DFT results

Compound & Space group & Case & Method & Remark & Result \\
\hline
one hydrogen atom incorporated on the nickel sublattice of NiAl at 2.1 Å below the Al/Ni-terminated (110) face & - & H sits at the side of the vacancy, whose formation is included & rev-vdW-DF2 & - & H height above the topmost atoms of the clean surface -1.23 Å; H off-centering distance 1.22 Å; shortest H–Ni distance 1.56 Å; H Bader charge -0.58 e; maximal displacement magnitude among host atoms 0.07 Å \\
amorphous HfO2 between TiN(001) electrodes with 5.2 more O per nm² & - & O atom (bonded to 1 Ti at 1.74 Å and 1 Hf at 2.12 Å with an angle of 151°; 1.7 Å from the defect's centre; 1.9 Å into the amorphous HfO2 from the electrode's outer plane) at a Ti vacancy (in the electrode's outer plane) in a stack & r2SCAN ΔSCF & atoms' shifts narrowly missed their lab check; one small model of the interface; the stack has a lower, rebuilt form; atoms move off their sites & E$_{B}$(O 1s, with defect) − E$_{B}$(O 1s, same atom without defect) -0.07 eV \\
amorphous SiO$_{2}$ with 4.1 OH/nm² & - & band of the antisymmetric Si-C stretch of CH3 bonded to Si (mixed with the skeletal bend at Si bonded to two C, Cl and O; rock of CH3 bonded to Si; one mode per cell) at the reacting site after the step O-H* + SiMe3Cl → O-SiMe2Cl* + CH4, slab model with a cell area of 1.5 nm² & r2SCAN+rVV10 & not checked against measurements; one small patch, and a learned potential made the glass; the product may have lower forms & per-cell infrared absorption intensity for light polarized normal to the surface 2.6 km/mol \\
bare Cu(111) vs. methylated amorphous SiO$_{2}$ standing in for SiOCH, σ(Si-CH$_{3}$) = 2.8 nm⁻², σ(OH) = 1.4 nm⁻² & - & initial uptake of RuO4 after the inhibitor methanethiol (100 Pa; a layer with a one-molecule gap in each cell wherever it stays), precursor supplied at 10 Pa & transition-state theory on r2SCAN+rVV10 (no better than guessing on published processes) & this method missed its lab check on sticking probabilities; first steps on ideal surfaces, not a film's selectivity; one patch of a glass that a learned potential made; the slab may have a lower form; this approach missed its lab check on selectivity & base-10 logarithm of the uptake rate on Cu(111) relative to SiOCH at 150 °C 13.2 \\
bare RuAl(110) & - & O atom (in O3Ru; bonded to Ru, and to 2 Al and Ru of the surface) of reacted RuO4 (split into O2Ru (on Al and Ru) and 2 × O (on Al and Ru)), coverage 1.00 per nm² & r2SCAN ΔSCF on r2SCAN+rVV10 geometries & not checked against measurements; other products may be lower & O 1s binding energy shift relative to O bonded to Ru in gas-phase RuO$_{4}$ (work function of the adsorbate-free surface added) -4.69 eV; initial-state contribution to the oxygen 1s chemical shift from oxygen bonded to ruthenium in RuO$_{4}$ vapour, corrected by adding the adsorbate-free substrate's work function -1.92 eV; O 1s final-state shift (screening part only) vs. Ru-bonded O in RuO$_{4}$(g), after adding the adsorbate-free surface work function -2.77 eV \\
glassy InGaZnO$_{4}$ & - & H atom (of a hydroxyl; nearest O at 0.979 and 1.81 Å; its O has Zn at 1.95 Å (which has 4 O), In at 2.11 Å (6 O), In at 2.41 Å (6 O)) at interstitial H (charge +1; as a hydroxyl; nearest metals Zn at 2.3 Å, Zn at 2.5 Å, In at 2.5 Å, In at 2.6 Å and In at 2.8 Å) & r2SCAN & such values missed their lab check, which had only other elements; a learned potential made the glass & C_Q (e²qQ/h) of ²H 0.247 MHz; η (EFG) 0.02 \\
short-circuited Pt/PbTiO$_{3}$/Pt heterostructure (tetragonal P4mm film, all layers (001)-oriented) & - & 17 cation planes thick, ending in PbO, fcc Pt strained to fit the film, abrupt single-domain model, with Sr in place of all the outermost cations at its top interface, polarized toward the top interface, planes counted from the interface that the polarization points away from & r2SCAN+rVV10 & not checked against measurements & out-of-plane component of the cation–anion relative polar displacement for cation layer 7 0.30 Å; out-of-plane component of the cation–anion relative polar displacement for cation layer 8 0.24 Å; out-of-plane component of the cation–anion relative polar displacement for cation layer 9 0.30 Å; out-of-plane component of the cation–anion relative polar displacement for cation layer 10 0.24 Å; out-of-plane component of the cation–anion relative polar displacement for cation layer 11 0.30 Å; out-of-plane component of the cation–anion relative polar displacement for cation layer 12 0.24 Å \\
SiCl$_{4}$ adsorbed on the bare (111) facet of Rh & - & coverage 1.01 × 10¹⁴ cm⁻², molecular state & r2SCAN+rVV10 & at best metastable, as a reacted form is lower in r2SCAN+rVV10 & deformation energy of the substrate 0.04 eV; adsorbate deformation energy 0.00 eV; interaction term of the adsorption energy, with adsorbate and surface in their deformed geometries -0.81 eV; E$_{ads}$,nl (nonlocal dispersion part of the adsorption energy) -0.56 eV; ZPE change on adsorption 0.01 eV; highest normal-mode wavenumber of the adsorbate in the harmonic approximation 613 cm-1 \\
bare W(110) & - & ordered monolayer of the sulfonic acid C8H18O3S (R-SO3H → RSO3* + ½ H2, R = octyl) & optB88-vdW on rev-vdW-DF2 geometries & not checked against measurements; a small difference, which magnifies errors & energy change per molecule added on taking the packing density from 3.54 to 4.04 per nm² (negative if energy is released) -4.0 eV; energy change per molecule added on taking the packing density from 4.04 to 4.72 per nm² (negative if energy is released) -4.0 eV \\
nitrogen atom adsorbed on the Ni/Si termination of NiSi(111) & - & axes b < a < c, 1.3 N atoms/nm², most stable site & rev-vdW-DF2 & - & N height above the topmost atoms of the clean surface 0.51 Å; shortest N–Si distance 1.78 Å; N Bader charge -2.07 e \\
decomposition of surface-bound CH$_{3}$CH$_{2}$C(O)CHCHCHCH to surface-bound CH$_{3}$CH$_{2}$C(O)CHCHCHC and hydrogen adatom on Ru(0001) & - & - & optB88-vdW//rev-vdW-DF2 & not checked against measurements & surface reaction energy ΔE, each adsorbate in its own cell -0.27 eV \\
O-site N dopant in amorphous InGaZnO (In/Ga/Zn = 1/2/1) & - & O site originally coordinated by two Ga (1.95, 1.98 Å), one Zn (2.03 Å) and one In (2.16 Å) & r2SCAN & a learned potential made the glass; not checked against measurements, and a related check on crystals missed; the RPA puts such levels lower in energy; one site in one model & (+1/-1) thermodynamic transition level below the conduction band edge 0.73 eV \\
B-Ta$_{2}$O$_{5}$ & C2/c, #15 & arsenic-on-tantalum substitution (As$_\text{Ta}$), at the chemical-potential limit giving the lowest formation energy, Δμ(As) = -2.57 eV, Δμ(Ta) = -8.07 eV (elemental references) & r2SCAN with HSE06 band edges + a polaron self-interaction correction & not checked against measurements & E$_{form}$ at the VBM (q = +1) 0.98 eV \\
Si(100)-(2×1), with one OH and one H on each dimer, and every OH on the same side of the row & - & surface Si atom (bonded to O and Si, and to 2 O of the adsorbate; 0.4 Å below the adsorbate-free surface's top heavy atom) beside reacted RuO4 (split into O2Ru (on Si) and 2 × O (on Si)), coverage 0.85 per nm² & HSE06 ΔSCF on r2SCAN+rVV10 geometries & its lab check passed, but had no case like this; other products may be lower & Si 2p3/2 core-electron binding energy (CEBE) from the adsorbate-free substrate's vacuum level on a scale anchored to one measured line 105.77 eV; Si 2p3/2 chemical shift referenced to the substrate's own Si 2p3/2 line 2.08 eV \\
Ta & Im$\bar{3}$m, #229 & step running along the [1$\bar{1}$0] direction on the (110) facet, unreconstructed, monatomic step, from vicinal (7 7 $\bar{2}$), terrace width 11.5 Å & PBEsol & such dipoles came out smaller than the few measured ones & step dipole moment per repeat unit (positive when it reduces the work function) 0.601 D \\
gaseous CaMe & - & name: methylcalcium & binary-encounter-Bethe (BEB) theory on Hartree-Fock orbitals with an ωB97M-V threshold & not checked against measurements & peak value of the total electron ionisation cross-section Q$_{ion}$ 8.99 Å²; energy of the electron-impact ionisation cross-section maximum 43 eV \\
the gas-phase reaction SiBrCl3 → SiCl3 + Br & - & - & a collision-limit estimate on ωB97M(2)//PBE0-D3(BJ) with Lindemann falloff & not checked against measurements & log10 of the upper-bound rate coefficient in s⁻¹ (300 °C, 100 Pa N$_{2}$ buffer gas) -18.8 \\
gaseous ZnMe2(NCMe) & - & name: (acetonitrile)dimethylzinc & ωB97M-V//ωB97X-D3(BJ) & - & energy change of the cation on relaxation from the neutral geometry -0.99 eV \\
third transition state of the Ge-O cleavage reaction in the aqueous etching of GeO$_{2}$ by HCl (modeled with the Ge(OH)F$_{2}$-OGe(OH)$_{3}$ cluster) & - & 3 further explicit waters, etchant at 1 mol/L, its parts already together, associative path; at this point: 2 H transfers & ωB97M-V/SMD//B3LYP-D4 & - & bond order (Wiberg) of the Ge–O linkage to the departing fragment 0.47; IAO charge on the central Ge atom 1.64 e; charge of the departing O atom in the intrinsic atomic orbital basis -0.86 e \\
adsorbate-free Pt(111) surface & - & ordered monolayer of the thiol C18H38S (R-SH → RS* + ½ H2, R = octadecyl), 4.28 molecules per square nanometre, with 2 in the computational cell & rev-vdW-DF2 & this kind of calculation missed its lab check; such changes were mostly too negative & work function change upon coating -2.26 eV \\
glassy In$_{2}$O$_{3}$ & - & O atom (bonded to 4 In; 3.42 Å from the defect) at an O vacancy holding one H (charge -1; as H on metal; the missing O was bonded to 3 In; nearest metals In at 1.8 Å, In at 1.9 Å, In at 2.2 Å, In at 3.5 Å and In at 3.5 Å) & HSE06 on r2SCAN geometries & such values missed their lab check; a learned potential made the glass; it may ionize in a larger cell; metals trap two of the electrons, and in HSE06 such forms are almost never as stable as charge +1 & ¹⁷O NMR quadrupolar coupling parameter C_Q 1.54 MHz \\
the gas-phase reaction Hf(tBu)4 → HfH(tBu)3 + Me2C=CH2 & - & - & ωB97M-V//PBE0-D3(BJ) & not checked against measurements & Δ‡H at 298 K (one step) 151.1 kJ/mol; single-step Gibbs free energy barrier at 298 K and 1 bar 153 kJ/mol; single-step Gibbs free energy barrier at 500 K and 1 bar 153 kJ/mol; single-step Gibbs free energy barrier at 700 K and 1 bar 153 kJ/mol \\
the gas-phase reaction IrF → Ir + F & - & - & PBE0-D3(BJ) & spin-orbit coupling is treated only roughly & reactant Ir-F distance to the leaving group 1.833 Å; Wiberg-Mayer bond order to the leaving group (total) 0.90; reciprocal of the compliance constant of the bond that breaks 409 N/m; total Bader charge of the departing ligand in the reactant complex -0.55 e; ΔE$_{elec}$ for dissociation into unrelaxed fragments 369 kJ/mol \\
amorphous In-Ga-Zn oxide (In:Ga:Zn = 1:3:2) & - & O atom (bonded to 2 Ga and 1 Zn; 3.04 Å from the defect) at interstitial H (charge -1; as a hydroxyl; nearest metals Ga at 2.4 Å, Zn at 2.6 Å, In at 2.9 Å, Zn at 3.0 Å and Zn at 3.0 Å) & HSE06 on r2SCAN geometries & such values missed their lab check; a learned potential made the glass; metals trap two of the electrons, and in HSE06 such forms are almost never as stable as charge +1; includes a lasting rearrangement of the glass & ¹⁷O NMR quadrupolar coupling parameter C_Q 4.37 MHz \\
beta-Si$_{3}$N$_{4}$ & P6$_{3}$/m, #176 & carbon interstitial (C$_\text{i}$), charge 0, spin 1, about Cs symmetry, nucleus: N with 3 Si at 1.72 to 1.74 Å, 4.03 Å from the atom with the most spin, mean of 2 alike & HSE06 & - & integrated p spin density inside the atomic PAW sphere 0.009 electrons \\
amorphous multicomponent oxide with In, Ga and Zn cations in a mole ratio of 10:1:1 & - & O atom (bonded to 4 In at 2.09 to 2.30 Å), pristine, quenched model 3 & HSE06 on r2SCAN geometries & such values missed their lab check; a learned potential made the glass & ¹⁷O NMR quadrupolar coupling parameter C_Q -2.99 MHz \\
reaction Ir(MeCp)(cod)(g) + 9/2 CH3OH(g) → Ir(s) + 7 C2H4(g) + 9/2 HCHO(g) & - & cod: 1,5-cyclooctadiene & RPBE//rev-vdW-DF2 & this method missed its lab check, putting depositions too far uphill & electronic contribution to the reaction energy 4.99 eV; thermodynamic driving force as ΔG of reaction at 200 °C, each gas at 1 bar -0.75 eV; thermodynamic driving force as ΔG of reaction at 300 °C, each gas at 1 bar -1.77 eV; thermodynamic driving force as ΔG of reaction at 400 °C, each gas at 1 bar -2.78 eV \\
unsupported 6-cation-layer ZrO$_{2}$ (100) slab cleaved from the antipolar Pbca phase & - & clean slab, indexed to a 10.1 × 5.3 × 5.1 Å bulk cell & r2SCAN+rVV10 & not checked against measurements; the k-mesh can miss a band edge & E$_{vac}$ − E$_{CBM}$(bulk) averaged over both faces 3.42 eV \\
substitutional N on an O site near the amorphous Al$_{2}$O$_{3}$/amorphous InGaZnO$_{4}$ interface & - & within non-crystalline InGaZnO$_{4}$, 0.2 Å from interface no. 1 & HSE06 & one site in one model; a metastable level; includes a wider rearrangement of the stack; this method missed its lab check & +3/+2 trap level above the valence band edge of amorphous InGaZnO$_{4}$ 1.51 eV \\
(K, Ta) co-doped Ruddlesden-Popper Sr$_{3}$Ti$_{2}$O$_{7}$ (2 K on Sr sites and 2 Ta on Ti sites per 2 formula units) & - & lowest arrangement found, stress-free, space group C2, the ideal Ruddlesden-Popper cell's axes a ≤ b & LDA & the same calculation in PBEsol on the r2SCAN+rVV10 structure missed its lab check & optical dielectric constant along the a axis 4.94; high-frequency dielectric constant along b 4.94; ε$_{∞}$ along c 4.53 \\
Mo adatom on a freestanding 2H-WS$_{2}$ monolayer & - & - & HSE06 & the carrier is lower when delocalised; the same atoms are lower as another defect; such values missed their lab check & acceptor ionization energy (0/-1) 2.72 eV; (0/-1) thermodynamic transition level below the conduction band edge -0.35 eV; defect level ε(0/-1) with respect to the vacuum level -3.40 eV \\
rutile SnO$_{2}$(110) fluorinated to a coverage of 9.3 F atoms/nm² & - & reaction SnCl* + F* + SiCl4(g) → SnCl2* + SiFCl3(g) at a top Sn atom (originally bonded to 5 O and 1 F), in-plane supercell area: 1.29 nm2 & HSE06-D3(BJ)//r2SCAN+rVV10 & not checked against measurements; a state may be metastable; sensitive to the slab's thickness & ΔE$_{rxn}$ for the ligand-uptake step 1.91 eV \\